{"formula": "MgMnF4", "sg": "P21/c", "xc": "DFT-HSE06", "optical dielectric constant": 2.10, "real part of the refractive index": 1.45, "optical anisotropy Δn": 0.024, "reflectance R (hν < E_g)": 0.034, "α_el [Å³ per formula unit]": 4.61, "experiment": "MgMnF4 (phase not stated): refractive index = 1.42 (at 589 nm, middle principal value)"}
{"formula": "BaAl2As2", "sg": "P2_1/c", "xc": "HSE06 + spin-orbit coupling", "Seebeck coefficient S of the undoped material in its most conductive direction at 900 K [μV/K]": -232, "Seebeck coeff. (intrinsic, 2nd most conductive direction, 900 K) [μV/K]": -155, "thermoelectric power of the undoped crystal along its least conducting principal axis at 900 K [μV/K]": -74}
{"formula": "MgZnSi2As4", "sg": "I-4", "case": "holes", "xc": "HSE06 + spin-orbit coupling", "highest power factor normalised by the relaxation time at 300 K with a Seebeck coefficient of magnitude no less than 100 microvolts per K [×10¹⁰ W/(m K² s)]": 8.1, "highest power factor normalised by the relaxation time at 600 K with a Seebeck coefficient of magnitude no less than 100 microvolts per K [×10¹⁰ W/(m K² s)]": 33}
{"formula": "Mg3MoN3", "sg": "Cmcm", "case": "600 K", "xc": "DFT-r2SCAN", "phononic part of the thermal conductivity for heat flow along the crystallographic a axis [W/m·K]": 4.7, "κ_lat (b axis) [W/m·K]": 4.1, "lattice thermal conductivity along [001] [W/m·K]": 4.9}
{"formula": "YAsS", "sg": "Pnma", "xc": "r²SCAN + spin-orbit coupling", "remark": "The undoped crystal's own electrons and holes change the coefficient by 10 μV/K or more up to 10¹⁹ per cm³ at 300 K, up to 10¹⁹ at 600 K and up to 10²⁰ at 900 K, and the second set's often at heavier doping and lower temperature too. Those values, of which some even have their sign reversed, hang on the gap, and on giving electrons and holes the same relaxation time. r2SCAN usually makes a gap too narrow. HSE06 gives these bands a gap of 0.09 eV", "intrinsic carrier conc. (T = 300 K) [per cm³]": 3.5e+18, "intrinsic carrier conc. (T = 600 K) [per cm³]": 1.5e+19, "intrinsic carrier conc. (T = 900 K) [per cm³]": 3.2e+19}
{"formula": "Er2O2S", "sg": "P-3m1", "xc": "DFT-r2SCAN", "average vibrational frequency of the erbium atoms [cm⁻¹]": 139, "average vibrational frequency of the oxygen atoms [cm⁻¹]": 434, "average vibrational frequency of the sulfur atoms [cm⁻¹]": 251}
{"formula": "Mn3OF5", "sg": "C2/m", "case": "at 600 K", "xc": "r²SCAN+U", "median mean free path of heat-carrying phonons [nm]": 6.5, "κ-weighted median phonon speed [km s⁻¹]": 2.7, "thermal-conductivity-weighted median phonon lifetime [ps]": 1.9}
{"formula": "BaSrAg2P2", "sg": "P-3m1", "xc": "HSE06 + spin-orbit coupling", "intrinsic thermopower at 600 K with a scattering rate proportional to the density of states [μV/K]": 608, "intrinsic thermopower at 900 K with a scattering rate proportional to the density of states [μV/K]": 412}